DFT results

Compound	Space group	Functional	Pt-5d N(E_F) per eV per Pt atom	Ta-5d N(E_F) per eV per Ta atom	Ga-4s N(E_F) per eV per Ga atom	Ga-4p N(E_F) per eV per Ga atom
Pt₂TaGa	P4/mmm, no. 123	r2SCAN meta-GGA	0.60	1.06	0.12	0.36